Simulation summary

harmonic transition-state theory on rev-vdW-DF2 run on the reaction Al(Cp)* → Al* + (Cp)* on Al/Rh-terminated RhAl(110) (remark: this method missed its lab check on barriers; DFT didn't follow the whole path) finished: log10 of the forward rate constant in s⁻¹ (200 °C) = 2.5, log10 of the forward rate constant in s⁻¹ (300 °C) = 4.1, log10 of the forward rate constant in s⁻¹ (400 °C) = 5.3, log10 of the backward rate constant in s⁻¹ (300 °C, per site at unit coverages) = 10.1, log10 of the reaction probability per collision from the gas (300 °C) = 0.0
harmonic transition-state theory on rev-vdW-DF2 run on bond scission of adsorbed CHCHC(O)CHC that gives CCHC(O)CHC* and H* on ruthenium (0001) (remark: this method missed its lab check on barriers) finished: log10 of the forward rate constant in s⁻¹ (200 °C) = 11.2, log10 of the forward rate constant in s⁻¹ (300 °C) = 11.6, log10 of the forward rate constant in s⁻¹ (400 °C) = 11.9, log10 of the backward rate constant in s⁻¹ (300 °C, per site at unit coverages) = 8.4
harmonic transition-state theory on RPBE//rev-vdW-DF2 run on *CH3C(O)CHCCH2 + *O → *CH3C(O)CHCCH + *OH on Mo(321) finished: log10 of the forward rate constant in s⁻¹ (200 °C, per site at unit coverages) = 2.7, log10 of the forward rate constant in s⁻¹ (300 °C, per site at unit coverages) = 4.6, log10 of the forward rate constant in s⁻¹ (400 °C, per site at unit coverages) = 5.9, log10 of the backward rate constant in s⁻¹ (300 °C, per site at unit coverages) = -0.9
harmonic transition-state theory on rev-vdW-DF2 run on the reaction (MeCp)* → cyclo[C(CH2)CHCHCHCH]* + H* on Rh(211) (remark: this method missed its lab check on barriers) finished: log10 of the forward rate constant in s⁻¹ (200 °C) = 9.5, log10 of the forward rate constant in s⁻¹ (300 °C) = 10.0, log10 of the forward rate constant in s⁻¹ (400 °C) = 10.4, log10 of the backward rate constant in s⁻¹ (300 °C, per site at unit coverages) = 6.4
harmonic transition-state theory on optB88-vdW//rev-vdW-DF2 run on the reaction SiH2OCH3* → CH3O* + SiH2* on Si-terminated ZrSi2(021) (axes c < a < b) (remark: the same calculation in rev-vdW-DF2 missed its lab check on barriers) finished: log10 of the forward rate constant in s⁻¹ (200 °C) = 4.3, log10 of the forward rate constant in s⁻¹ (300 °C) = 5.7, log10 of the forward rate constant in s⁻¹ (400 °C) = 6.8, log10 of the backward rate constant in s⁻¹ (300 °C, per site at unit coverages) = 2.8
harmonic transition-state theory on rev-vdW-DF2 run on loss of one H atom from adsorbed H2O to the N/Ti-terminated TiN(100) surface, leaving OH* and H* (remark: this method missed its lab check on barriers) finished: log10 of the forward rate constant in s⁻¹ (200 °C) = 8.9, log10 of the forward rate constant in s⁻¹ (300 °C) = 9.4, log10 of the forward rate constant in s⁻¹ (400 °C) = 9.8, log10 of the backward rate constant in s⁻¹ (300 °C, per site at unit coverages) = 7.6, log10 of the reaction probability per collision from the gas (300 °C) = -1.1
harmonic transition-state theory on optB88-vdW//rev-vdW-DF2 run on the reaction SiFN(CH3)2* → N(CH3)2* + SiF* on Si-terminated IrSi(011) (axes b < a < c) (remark: the same calculation in rev-vdW-DF2 missed its lab check on barriers) finished: log10 of the forward rate constant in s⁻¹ (200 °C) = 5.1, log10 of the forward rate constant in s⁻¹ (300 °C) = 6.6, log10 of the forward rate constant in s⁻¹ (400 °C) = 7.7, log10 of the backward rate constant in s⁻¹ (300 °C, per site at unit coverages) = 10.9
harmonic transition-state theory on optB88-vdW//rev-vdW-DF2 run on surface dissociation step CO(ad) → C(ad) + O(ad) on NiAl(110), Al/Ni termination (remark: the same calculation in rev-vdW-DF2 missed its lab check on barriers) finished: log10 of the forward rate constant in s⁻¹ (200 °C) = -4.0, log10 of the forward rate constant in s⁻¹ (300 °C) = -1.3, log10 of the forward rate constant in s⁻¹ (400 °C) = 0.7, log10 of the backward rate constant in s⁻¹ (300 °C, per site at unit coverages) = -3.3, log10 of the reaction probability per collision from the gas (300 °C) = -6.6
harmonic transition-state theory on rev-vdW-DF2 run on MoO2Br2_ads → MoO2Br_ads + Br_ads on silicon-terminated Mo3Si(110) (remark: this method missed its lab check on barriers; it probably has a faster way to split) finished: log10 of the forward rate constant in s⁻¹ (200 °C) = 8.0, log10 of the forward rate constant in s⁻¹ (300 °C) = 8.9, log10 of the forward rate constant in s⁻¹ (400 °C) = 9.5, log10 of the backward rate constant in s⁻¹ (300 °C, per site at unit coverages) = 8.6, log10 of the reaction probability per collision from the gas (300 °C) = 0.0
harmonic transition-state theory on optB88-vdW//rev-vdW-DF2 run on the reaction MoO(NH2)* → Mo(NH2)* + O* on Mo/N-terminated β-Mo2N(001) (remark: the same calculation in rev-vdW-DF2 missed its lab check on barriers) finished: log10 of the forward rate constant in s⁻¹ (200 °C) = -5.5, log10 of the forward rate constant in s⁻¹ (300 °C) = -2.2, log10 of the forward rate constant in s⁻¹ (400 °C) = 0.1, log10 of the backward rate constant in s⁻¹ (300 °C, per site at unit coverages) = 10.5
harmonic transition-state theory on r²SCAN+rVV10//rev-vdW-DF2 run on CHC_ads → C2_ads + H_ads on silicon-terminated TaSi2(10-12) (remark: the same calculation in rev-vdW-DF2 missed its lab check on barriers) finished: log10 of the forward rate constant in s⁻¹ (200 °C) = -4.8, log10 of the forward rate constant in s⁻¹ (300 °C) = -1.6, log10 of the forward rate constant in s⁻¹ (400 °C) = 0.7, log10 of the backward rate constant in s⁻¹ (300 °C, per site at unit coverages) = 5.0
harmonic transition-state theory on rev-vdW-DF2 run on reaction iPr-dad* → CH3CH(CH3)NCHCH* + CH3CH(CH3)N* on Si-terminated NiSi2(111), iPr-dad: 1,4-diisopropyl-1,4-diazabutadiene (remark: this method missed its lab check on barriers) finished: log10 of the forward rate constant in s⁻¹ (200 °C) = -2.2, log10 of the forward rate constant in s⁻¹ (300 °C) = 0.4, log10 of the forward rate constant in s⁻¹ (400 °C) = 2.2, log10 of the backward rate constant in s⁻¹ (300 °C, per site at unit coverages) = 3.5, log10 of the reaction probability per collision from the gas (300 °C) = 0.0
harmonic transition-state theory on optB88-vdW//rev-vdW-DF2 run on CHC(a) → CH(a) + C(a) on TiAl(110) (γ phase, Al-terminated) (remark: the same calculation in rev-vdW-DF2 missed its lab check on barriers) finished: log10 of the forward rate constant in s⁻¹ (200 °C) = 4.6, log10 of the forward rate constant in s⁻¹ (300 °C) = 6.1, log10 of the forward rate constant in s⁻¹ (400 °C) = 7.2, log10 of the backward rate constant in s⁻¹ (300 °C, per site at unit coverages) = 3.7
harmonic transition-state theory on RPBE//rev-vdW-DF2 run on the reaction Al(CH3)2F* → Al(CH3)F* + CH3* on Al-terminated Al3Ti(110) finished: log10 of the forward rate constant in s⁻¹ (200 °C) = 11.7, log10 of the forward rate constant in s⁻¹ (300 °C) = 11.7, log10 of the forward rate constant in s⁻¹ (400 °C) = 11.8, log10 of the backward rate constant in s⁻¹ (300 °C, per site at unit coverages) = 9.8, log10 of the reaction probability per collision from the gas (300 °C) = -1.3
harmonic transition-state theory on RPBE//rev-vdW-DF2 run on the reaction Si2H6* + Cl* → SiH3SiH2* + HCl* on Si-terminated hexagonal MoSi2(10-11) finished: log10 of the forward rate constant in s⁻¹ (200 °C, per site at unit coverages) = -4.6, log10 of the forward rate constant in s⁻¹ (300 °C, per site at unit coverages) = -1.7, log10 of the forward rate constant in s⁻¹ (400 °C, per site at unit coverages) = 0.4
harmonic transition-state theory on RPBE//rev-vdW-DF2 run on cyclo[CH(O)CHCH2CH2CHCH]* + * → cyclo[CH(O)CHCH2CHCHCH]* + H* over Ir(211) finished: log10 of the forward rate constant in s⁻¹ (200 °C) = 8.8, log10 of the forward rate constant in s⁻¹ (300 °C) = 9.5, log10 of the forward rate constant in s⁻¹ (400 °C) = 10.0, log10 of the backward rate constant in s⁻¹ (300 °C, per site at unit coverages) = 4.9
harmonic transition-state theory on RPBE//rev-vdW-DF2 run on elementary step WOCl* + * → WCl* + O* on tetragonal WSi2(112) with Si termination (remark: a much lower path may exist) finished: log10 of the forward rate constant in s⁻¹ (200 °C) = -1.8, log10 of the forward rate constant in s⁻¹ (300 °C) = 0.8, log10 of the forward rate constant in s⁻¹ (400 °C) = 2.6
harmonic transition-state theory on RPBE//rev-vdW-DF2 run on dissociation of adsorbed SiHF2 into SiF2* and H* on Si-terminated C54 TiSi2(111) finished: log10 of the forward rate constant in s⁻¹ (200 °C) = 10.5, log10 of the forward rate constant in s⁻¹ (300 °C) = 10.8, log10 of the forward rate constant in s⁻¹ (400 °C) = 11.0, log10 of the backward rate constant in s⁻¹ (300 °C, per site at unit coverages) = 10.3
harmonic transition-state theory on optB88-vdW//rev-vdW-DF2 run on bond scission of adsorbed CH3C(N)CHO that gives CH3C(N)CO* and H* on copper (111) (remark: the same calculation in rev-vdW-DF2 missed its lab check on barriers) finished: log10 of the forward rate constant in s⁻¹ (200 °C) = 3.0, log10 of the forward rate constant in s⁻¹ (300 °C) = 4.8, log10 of the forward rate constant in s⁻¹ (400 °C) = 6.1, log10 of the backward rate constant in s⁻¹ (300 °C, per site at unit coverages) = 9.6
harmonic transition-state theory on optB88-vdW//rev-vdW-DF2 run on loss of one H atom from adsorbed CHNH to the Al/Sc-terminated Al3Sc(111) surface, leaving CNH* and H* (remark: the same calculation in rev-vdW-DF2 missed its lab check on barriers) finished: log10 of the forward rate constant in s⁻¹ (200 °C) = -2.1, log10 of the forward rate constant in s⁻¹ (300 °C) = 0.6, log10 of the forward rate constant in s⁻¹ (400 °C) = 2.5, log10 of the backward rate constant in s⁻¹ (300 °C, per site at unit coverages) = 4.1
harmonic transition-state theory on rev-vdW-DF2 run on BCl(a) → B(a) + Cl(a) dissociation step on the Co(0001) facet (remark: this method missed its lab check on barriers) finished: log10 of the forward rate constant in s⁻¹ (200 °C) = 2.1, log10 of the forward rate constant in s⁻¹ (300 °C) = 3.9, log10 of the forward rate constant in s⁻¹ (400 °C) = 5.1, log10 of the backward rate constant in s⁻¹ (300 °C, per site at unit coverages) = 6.4
harmonic transition-state theory on rev-vdW-DF2 run on bond scission of adsorbed Al(C2H5)3Cl that gives Al(C2H5)2Cl* and C2H5* on the Al-terminated (110) surface of Al3Ta (remark: this method missed its lab check on barriers; only an estimate, as no saddle converged) finished: log10 of the forward rate constant in s⁻¹ (200 °C) = 8.4, log10 of the forward rate constant in s⁻¹ (300 °C) = 9.2, log10 of the forward rate constant in s⁻¹ (400 °C) = 9.8, log10 of the backward rate constant in s⁻¹ (300 °C, per site at unit coverages) = 4.1
harmonic transition-state theory on r²SCAN+rVV10//rev-vdW-DF2 run on splitting of adsorbed cyclo[CH(SiI3)CHCHCHCH] into adsorbed Cp and adsorbed SiI3 on the Co/Si-terminated (100) facet of CoSi (remark: the same calculation in rev-vdW-DF2 missed its lab check on barriers; the slab's lower magnetic state isn't used) finished: log10 of the forward rate constant in s⁻¹ (200 °C) = 4.9, log10 of the forward rate constant in s⁻¹ (300 °C) = 6.5, log10 of the forward rate constant in s⁻¹ (400 °C) = 7.6, log10 of the backward rate constant in s⁻¹ (300 °C, per site at unit coverages) = -6.2, log10 of the reaction probability per collision from the gas (300 °C) = 0.0
harmonic transition-state theory on r²SCAN+rVV10//rev-vdW-DF2 run on CH3CHCH2(ads) → CH2CHCH2(ads) + H(ads) on Si-terminated PtSi(011) (axes b < a < c) (remark: the same calculation in rev-vdW-DF2 missed its lab check on barriers; no saddle, as the path falls straight to the products) finished: log10 of the forward rate constant in s⁻¹ (200 °C) = 1.0, log10 of the forward rate constant in s⁻¹ (300 °C) = 3.1, log10 of the forward rate constant in s⁻¹ (400 °C) = 4.6, log10 of the backward rate constant in s⁻¹ (300 °C, per site at unit coverages) = 1.0, log10 of the reaction probability per collision from the gas (300 °C) = 0.0
harmonic transition-state theory on RPBE//rev-vdW-DF2 run on CHC* dissociation to C2* and H* on NiSi(010) with mixed Ni/Si termination (indexed with b < a < c) (remark: the surface itself rearranges) finished: log10 of the forward rate constant in s⁻¹ (200 °C) = 3.0, log10 of the forward rate constant in s⁻¹ (300 °C) = 4.8, log10 of the forward rate constant in s⁻¹ (400 °C) = 6.2, log10 of the backward rate constant in s⁻¹ (300 °C, per site at unit coverages) = 7.4
harmonic transition-state theory on optB88-vdW//rev-vdW-DF2 run on CH2NH_ads → CHNH_ads + H_ads on aluminum-terminated RuAl(100) (remark: the same calculation in rev-vdW-DF2 missed its lab check on barriers) finished: log10 of the forward rate constant in s⁻¹ (200 °C) = 7.9, log10 of the forward rate constant in s⁻¹ (300 °C) = 8.8, log10 of the forward rate constant in s⁻¹ (400 °C) = 9.5, log10 of the backward rate constant in s⁻¹ (300 °C, per site at unit coverages) = 9.4, log10 of the reaction probability per collision from the gas (300 °C) = 0.0